Simulation summary

According to r²SCAN, an O vacancy in a stack of amorphous HfO2 between TaN(001) electrodes with 4.8 more O per nm² (2.0 Å from the electrode's outer plane at interface 2, at a site bonded to 2 Hf + 1 Ta, 8.0×10¹³ per cm²) (remark: one site in one model; the defect moves or rebonds away from this site) has an electron transfer to the electrode from the defect (QTAIM/Bader), number of electrons of 1.18 and a separation of the closest Hf–Ta pair of neighbours across the vacancy of 3.18 Å. At the HSE06 level, O vacancy (V_O) in an MIM stack of monoclinic HfO2(010) with TiN(001) electrodes, 7.5 more O atoms/nm² (distance to the outermost electrode plane 2.1 Å, interface 2, neighbours: 2 Hf, 1 Ti, sheet density 9.4×10¹³ cm⁻²) (remark: one site in one model) shows an electron transfer to the electrode from the defect (QTAIM/Bader), number of electrons of 1.03. At the r²SCAN level, a vacancy on an O site in a stack of amorphous ZrO2 with TiN(001) electrodes on both sides (distance to the outermost electrode plane 2.0 Å, interface 1, neighbours: 1 Ti, 3 Zr, sheet density 8.6×10¹³ cm⁻²) (remark: one site in one model) shows an electron transfer to the electrode from the defect (QTAIM/Bader), number of electrons of 0.82 and a d_min(Zr–Zr) across the vacancy of 3.12 Å.